First-principles data

1. NbSiC2 (space group #160): PET-MAD-S 1.6 (machine-learned potential) lowest optical phonon at the zone centre (negative if imaginary) 175.9 cm⁻¹
2. thallium iodide (TlI), 2D sheet, biaxial strain ε∥ = +0.5%: SevenNet-0 (machine-learned potential) lowest optical phonon at the zone centre (negative if imaginary) 18.00 cm⁻¹
3. Sr2ZrTiO6 (space group I4/m), +1% uniaxial strain along [001], other dimensions held: DFT (PBEsol) lowest optical phonon at the zone centre (negative if imaginary) 21.28 cm⁻¹, mean electronic relative permittivity 5.383, long-wavelength refractive index (mean over directions) 2.320, birefringence (extraordinary less ordinary index) 0.013
4. AgBiO2 (space group #15): DFT (r2SCAN) lowest optical phonon at the zone centre (negative if imaginary) 38.21 cm⁻¹
5. ordered Al0.25Sc0.75N (space group #47): DFT (PBEsol) (remark: doubtful) lowest optical phonon at the zone centre (negative if imaginary) 102.2 cm⁻¹
6. ordered Ta0.5Nb0.5C (space group #174): PET-OMAD-S (machine-learned potential) lowest optical phonon at the zone centre (negative if imaginary) 109.0 cm⁻¹
7. ordered GaTe0.5Se0.5 (space group #160), +1% biaxial strain parallel to (0001): DFT (LDA) lowest optical phonon at the zone centre (negative if imaginary) 50.83 cm⁻¹
8. HfZrGeO6 (space group #156): SevenNet-0 (machine-learned potential) lowest optical phonon at the zone centre (negative if imaginary) -153.8 cm⁻¹
9. CdI2-type MgBr2 (space group P-3m1), +0.5% biaxial strain in the (0001) plane: PBE+D3(BJ) lowest optical phonon at the zone centre (negative if imaginary) 93.45 cm⁻¹, mean electronic relative permittivity 3.421
10. TaW (space group #65): PET-OMat-S (machine-learned potential) lowest optical phonon at the zone centre (negative if imaginary) 130.3 cm⁻¹
11. wurtzite ZnS (space group P63mc): Stillinger-Weber (force field) lowest optical phonon at the zone centre (negative if imaginary) 84.85 cm⁻¹
12. boron arsenide (BAs) (space group #194), +1.5% strain applied along the [11-20] axis: rev-vdW-DF2 lowest optical phonon at the zone centre (negative if imaginary) 30.86 cm⁻¹
13. CrRu3Si4 (space group #146): PET-OMat-S (machine-learned potential) lowest optical phonon at the zone centre (negative if imaginary) 146.1 cm⁻¹
14. Ge2BC2 (space group I4/mmm): DFT (r2SCAN) lowest optical phonon at the zone centre (negative if imaginary) -313.6 cm⁻¹
15. CdPbAs2 (space group #115): DFT (PBE) lowest optical phonon at the zone centre (negative if imaginary) 36.63 cm⁻¹
16. ordered Ga0.75Al0.25As (space group #8), -1% biaxial strain parallel to (001): MACE-MPA-0 (machine-learned potential) lowest optical phonon at the zone centre (negative if imaginary) 63.07 cm⁻¹